Within LAK on r2SCAN geometries, an In atom (bonded to 7 O; to 6 O without the defect; 3.97 Å from the defect) at an O vacancy holding two H (charge +2; as one H on metal and a hydroxyl; the missing O was bonded to 3 In; nearest metals In at 2.1 Å, In at 2.1 Å, In at 2.3 Å, In at 3.4 Å and In at 3.6 Å) in a-In-Zn-O (cation ratio In:Zn = 5:1) (remark: such values missed their lab check, which had only other elements; a learned potential made the glass; includes a lasting rearrangement of the glass) is found to have a quadrupole coupling C_Q of ¹¹⁵In of 113 MHz.
Within harmonic transition-state theory on RPBE//rev-vdW-DF2, the reaction cyclo[CH(SiCl)CHCHCHCH]* → cyclo[CH(Si)CHCHCHCH]* + Cl* on Si-terminated C49-TiSi2(021) (axes a < c < b) is found to have a log10 of the forward rate constant in s⁻¹ (200 °C) of 4.6, a log10 of the forward rate constant in s⁻¹ (300 °C) of 6.0, a log10 of the forward rate constant in s⁻¹ (400 °C) of 6.9 and a log10 of the backward rate constant in s⁻¹ (300 °C, per site at unit coverages) of 0.5.
Within PBEsol on HSE06 geometries, a Ge dangling bond (backed by two Si and one Ge) (charge 0; spin moment 1 μB; 0.5 Å into the Si0.5Ge0.5 from the interface; nearest its centre are Ge at 0.0 Å, Si at 2.4 Å and Si at 2.4 Å) in a stack of SiO2 on fully relaxed (001) Si0.5Ge0.5 (remark: atoms' shifts narrowly missed their lab check; one small model of the interface; the alloy is an ordered stand-in) is found to have an initial-state Ge 2p binding-energy shift caused by the defect (one atom 3.7 Å from the defect's centre) of -0.02 eV, an initial-state Si 2p binding-energy shift caused by the defect (one atom 3.8 Å from the defect's centre) of -0.02 eV, an initial-state Si 2p binding-energy shift caused by the defect (one atom 3.9 Å from the defect's centre) of -0.01 eV, an initial-state Si 2p binding-energy shift caused by the defect (one atom 4.0 Å from the defect's centre) of -0.01 eV, an initial-state O 1s binding-energy shift caused by the defect (one atom 4.0 Å from the defect's centre) of -0.03 eV and an initial-state Si 2p binding-energy shift caused by the defect (mean over 2 atoms 4.1 Å from the defect's centre) of 0.00 eV.
A Ga atom (bonded to 4 O; 2.50 Å from the defect) at interstitial H (charge -1; as H on metal; nearest metals Ga at 1.5 Å, Zn at 2.3 Å, Ga at 2.5 Å, Ga at 2.9 Å and Zn at 3.0 Å) in a-InGaZnO4 was studied in HSE06 on r2SCAN geometries (remark: such values missed their lab check; a learned potential made the glass; the structure isn't a minimum in HSE06; usually not the lowest form at this charge), where its quadrupole coupling C_Q of ⁷¹Ga equals -24.3 MHz.
Within PBE0-D3(BJ)//ωB97X-D3(BJ), O atom loss from gaseous O2CH to form HCO (parent molecule: the neutral radical of the formato ligand) (remark: not checked against measurements) is found to have a bond dissociation energy at 0 K of 4.40 eV.
Within r2SCAN+rVV10, a Mo adatom on Au(100) (remark: functionals disagree on its spin) is found to have a distance to the nearest Au atom (at the easiest hop's saddle) of 2.64 Å, a height above the clean surface's outermost atom (at the easiest hop's saddle) of 2.02 Å, a Bader charge (at the easiest hop's saddle) of 0.66 e and a magnitude of its Hirshfeld spin moment (at the easiest hop's saddle) of 4.33 μB.
The reaction O-H* + HfCl4 → O-HfCl3* + HCl (first ligand exchange) on TiN(111), with a full layer of O in the places of the next N, and H on one O in three (surface cell area 0.93 nm²) was studied in transition-state theory on RPBE//r2SCAN+rVV10 (remark: r2SCAN+rVV10 missed its lab check on barriers; a higher saddle may lie on the way), where its log10 of the rate of crossing the barrier in s⁻¹ (from the gas at 1 Torr, per free site, 300 °C) equals -9.0 and its log10 of the rate of crossing the barrier in s⁻¹ (from the gas at 1 Torr, per free site, 400 °C) equals -7.6.
Within RPBE//r2SCAN+rVV10, the etch reaction LaF3(s) + 3 HCOOH(g) → La(HCOO)3(g) + 3 HF(g) of LaF3 (bulk) (P-3c1) (remark: only r2SCAN+rVV10 has a lab check's verdict) is found to have an overall reaction energy per atom removed of 2.67 eV.
Within hybrid DFT (HSE06), interstitial Mo in diamond cubic Si (Fd-3m) (charge +1, spin 1/2, about C3v symmetry, nucleus: Si with 4 Si at 2.34 to 2.35 Å, 4.83 Å from the atom with the most spin) (remark: sensitive to the k-mesh; rough, as it's sensitive to the k-mesh; the isotropic part lacks core polarization) is found to have an isotropic ²⁹Si hyperfine coupling a of -40.7 MHz and an axial ²⁹Si hyperfine coupling b (A∥ = a + 2b) of -8.40 MHz.
Within r2SCAN+rVV10, the reaction O-H* + Ru(C6H6)(chd) → O-Ru(chd)(C6H6·H)* (Ru(C6H6)(chd) = (benzene)(1,3-cyclohexadiene)ruthenium) on amorphous Al2O3 with 7.2×10¹⁴ OH/cm² (1.11 nm² surface unit cell) (remark: this method missed its lab check on barriers; a lower path may exist; one patch of a glass that a learned potential made; the slab has a lower form) is found to have a transition-state energy (relative to the separated reactants) of 0.99 eV.
Within HSE06+rVV10 on r2SCAN+rVV10 geometries, one W atom on free-standing monolayer h-BN with a four-atom hole (one N and its three neighbours) whose 6 rim atoms are replaced by O (where it lands, in a periodic sheet of 68 atoms) is found to have a highest filled level relative to the vacuum (on the atom's side) of -3.84 eV and a lowest empty level relative to the vacuum (on the atom's side) of -1.65 eV.
Within DFT (r2SCAN), lithium interstitial migration in TaSi2 (tantalum disilicide) (P6222) is found to have a magnetic moment of Li (at the transition state) of 0.0 μB, a relaxation volume (at the transition state) of 13.4 Å³, a shortest Li-Si distance (at the transition state) of 2.07 Å and a shortest Li-Ta distance (at the transition state) of 2.42 Å.
The reaction NH2* + aniline → NHPh* + NH3 (surface group's replacement) on amorphous Si3N4 with 4.3 NH2 and 4.3 NH per nm² (1.16 nm² surface cell) was studied in r2SCAN+rVV10 (remark: its edge-sharing tetrahedra may be unusually reactive; one patch of a glass that a learned potential made), where its highest occupied level of the slab (after the step, with any gaseous product gone, relative to vacuum) equals -4.91 eV, its lowest unoccupied level of the slab (after the step, with any gaseous product gone, relative to vacuum) equals -1.09 eV and its change in the cell's outward dipole (after the step, with any gaseous product gone, from the surface before the step) equals -0.26 e Å.
Within rev-vdW-DF2, a parallel bilayer of WS2 in AbA BcB stacking (under a vertical pressure of 1 GPa, sites lettered from the bottom, anions in capitals) (remark: not checked against measurements; sensitive to the choice of valence shells) is found to have an interlayer spacing between the facing atomic planes of 2.938 Å.
Within r2SCAN on r2SCAN+rVV10 geometries, a (10-10) 180° domain wall decorated with an aluminum vacancy in wurtzite AlN (IDB*-type inversion domain wall (zigzag), defect in the -3 charge state, areal defect density 1/185 Å⁻², flat-wall migration) (remark: not checked against measurements; uncorrected for its images' field, which can attract the wall) is found to have a barrier for the wall to step through the defect (easier direction) of 4.085 eV, a barrier for the wall to step through the defect (harder direction) of 5.124 eV, a highest overall climb for the wall to pass the defect (easier direction) of 6.711 eV and a highest overall climb for the wall to pass the defect (harder direction) of 6.718 eV.
Al-substituted rutile TiO2 with interstitial hydrogen (8-f.u. supercell, 2 Al_Ti, 2 H_i) (lowest-energy configuration found, relaxed to zero stress, space group P1, parent rutile axes with a ≤ b) was studied in DFT-PBEsol (remark: not checked against measurements; undoped rutile TiO2 comes out much too soft; includes local shifts around the defects), where its mean polar displacement of Ti along a equals 0.034 Å, its mean polar displacement of Ti along b equals 0.014 Å, its mean polar displacement of Ti along c equals 0.033 Å and its ionic polarization from formal charges equals 6.3 μC/cm².